{"formula": "(001) cubic niobium carbide surface", "case": "film thickness 9.0 Å", "xc": "RPBE", "electron work function [eV]": 3.44, "measured": "NbC (Fm-3m): work function = 4.02 eV (298 K)"}